Simulation summary

Σ5 (310)[001] symmetric tilt grain boundary in bcc Nb by PBEsol + Landauer transport (remark: the same calculation in r2SCAN missed its lab check) -> specific resistance 0.512 fΩ m², R̄ 49.9 %, Landauer conductance divided by cross-sectional area 0.9739 ×10¹⁵ S/m²
a-Ga₂O₃, Ga atom (bonded to 4 O; 3.73 Å from the defect) at interstitial H (charge +1; as a hydroxyl; nearest metals Ga at 2.4 Å, Ga at 2.5 Å, Ga at 2.6 Å, Ga at 2.7 Å and Ga at 3.2 Å) by LAK on r²SCAN geometries (remark: such values missed their lab check; a learned potential made the glass) -> ⁷¹Ga quadrupole coupling constant (C_Q) -15.6 MHz
hafnium monosilicide (Pnma, #62), C at the Si position by r²SCAN + defect scattering theory (remark: not checked against measurements; only the initial slope, as a whole at.% may add far less; spin-orbit coupling would change it) -> direction-averaged residual resistivity per atomic percent in the dilute limit 15.5 μΩ cm per at.%, dilute-limit defect resistivity per at.% for current along a 15.8 μΩ cm per at.%, residual resistivity increase per at.% of defects along [010], dilute limit 12.9 μΩ cm per at.%, specific residual resistivity along the c axis (dilute limit) 17.7 μΩ cm per at.%
bare Mo(110) versus amorphous SiO2 with 4.1 Si-CH3 per nm², initial uptake of MoCl5 with no inhibitor, P_prec = 10 Pa by transition-state theory on r²SCAN+rVV10 (no better than guessing on published processes) (remark: this method missed its lab check on sticking probabilities; first steps on ideal surfaces, not a film's selectivity; one patch of a glass that a learned potential made; the limits are for a further step that takes 1 s or no time; the slab may have a lower form; this approach missed its lab check on selectivity; uptake on Mo(110) may be too high) -> lower limit of log10 of the uptake rate on Mo(110) over that on methylated SiO2 (250 °C) 18.3, lower limit of log10 of the uptake rate on Mo(110) over that on methylated SiO2 (400 °C) 15.4, lower limit of log10 of the uptake rate on Mo(110) over that on methylated SiO2 (550 °C) 13.5, upper limit of log10 of the uptake rate on Mo(110) over that on methylated SiO2 (250 °C) 21.9, upper limit of log10 of the uptake rate on Mo(110) over that on methylated SiO2 (400 °C) 18.2, upper limit of log10 of the uptake rate on Mo(110) over that on methylated SiO2 (550 °C) 15.8
wurtzite-type Al₀.₇₅Sc₀.₂₅N with calcium substituted on 8.33% and hafnium on 8.33% of the cation sites, fully relaxed, single Al₂₈Sc₁₂Hf₄Ca₄N₄₈ SQS, single domain by DFT (r2SCAN) (remark: not checked against measurements) -> stiffness tensor element c11 275 GPa, stiffness tensor element c12 143 GPa, stiffness tensor element c13 127 GPa, stiffness tensor element c33 193 GPa, stiffness tensor element c44 94 GPa
a-InGaZnO₄ at a low density of 4.75 g/cm³, O atom (bonded to 1 In, 1 Ga and 2 Zn at 1.82 to 2.40 Å), defect-free, melt-quenched sample 7 by HSE06 on r²SCAN geometries (remark: such values missed their lab check; a learned potential made the glass) -> ¹⁷O quadrupole coupling constant (C_Q) 2.95 MHz
wurtzite Al0.67Sc0.33N with Be on 18.8% of the cation sites and compensating vacancies on 6.25% of the N sites, stress-free, one quasi-random Al23Sc16Be9N45 cell by r²SCAN+rVV10 -> average Born dynamical charge of N transverse to the c axis -2.73 e, mean Z*_∥(N), parallel to c -2.92 e
reaction of the F⁻ anion with Si(OH)₂F–OSi(OH)₃ (model compound for SiO₂) that cleaves the Si–O linkage in water, associative pathway, 3 additional explicit waters, etchant concentration 1 mol/L by ωB97M-V/SMD//B3LYP-D4 (remark: this method missed its lab check) -> relative Gibbs energy of the pre-reactive complex (25 °C, separated reactants as zero) -7.0 kJ mol⁻¹, Gibbs free energy of the first transition state (Si-F bond formation) relative to the separated reactants at 25 °C 8.4 kJ mol⁻¹, relative Gibbs energy of the intermediate adduct (25 °C, separated reactants taken as zero) -13.2 kJ mol⁻¹, Gibbs energy at 25 °C of the second transition state, where the silicon–oxygen bond breaks, referenced to infinitely separated reactants 52.2 kJ mol⁻¹, ΔG of the product complex vs. separated reactants (25 °C) -1.6 kJ mol⁻¹
isolated neutral Ar–Rb diatomic system, projectile: Ar, target: Rb at rest, energy: lab frame, scattering: classical, potential: repulsive part, state: lowest found by scalar-relativistic r²SCAN (remark: not checked against measurements) -> stopping cross section due to elastic nuclear collisions at 147 eV 289 eV Å², stopping cross section due to elastic nuclear collisions at 440 eV 485 eV Å², stopping cross section due to elastic nuclear collisions at 1467 eV 761 eV Å², stopping cross section due to elastic nuclear collisions at 4402 eV 1090 eV Å²
OH-terminated amorphous Al₂O₃ (7.2 OH nm⁻²), reaction O-H* + Ru(tmm)(CO)3 → O-Ru(CO)3(tmm·H)* (Ru(tmm)(CO)3 = tricarbonyl(trimethylenemethane)ruthenium) at a full inhibitor layer of acetylacetone (enol) (bound by Hacac + OH* → C5H7O2* + H2O; 3.6 per nm²), less one molecule per cell,, cell footprint 1.11 nm² by optB88-vdW//r²SCAN+rVV10 (remark: not checked against measurements; an unconfirmed saddle; one patch of a glass that a learned potential made; the slab has a lower form) -> saddle-point energy relative to the isolated reactants 1.10 eV, activation energy E_a referenced to the adsorbed state 1.71 eV, inhibitor-induced shift in transition-state energy (inhibited minus uninhibited surface, each at its best site) 0.71 eV
metallic silver (Fm3̄m, #225), interstitial O diffusion, exposed to H₂O and H₂ at 1 bar each, extrapolated from infinite dilution, ignoring compound formation by r²SCAN+rVV10 + harmonic transition-state theory on rescaled r²SCAN geometries and vibrations (remark: the same calculation in r2SCAN missed its lab check on diffusivities) -> log10 P (permeability in atoms/m/s, T = 100 °C) -17.7, log10 P (permeability in atoms/m/s, T = 400 °C) -0.6, log10 P (permeability in atoms/m/s, T = 800 °C) 7.5
Sc substituting for Al at the coincidence interface of Al3Sc(111) with two sheets of graphene, one antisite atom every 0.87 nm², supercell of 3:16 surface cells, 30° in-plane rotation, 1.8% and 1.8% strain on the graphene side by RPBE+D4 (remark: the same calculation in r2SCAN missed its lab check; an idealized interface, with no sites tried inside the graphene) -> ΔW_sep per antisite (Rice–Wang), antisite on the Al₃Sc fracture surface, negative if embrittling 0.21 eV